Computed values

Within r2SCAN, Y2Fe2RhIr2B4 (Fmmm) is found to have an average QTAIM charge of Y of 1.78 e, an average QTAIM charge of Fe of -0.09 e, an average QTAIM charge of Rh of -0.56 e, an average QTAIM charge of Ir of -0.66 e and an average QTAIM charge of B of -0.38 e.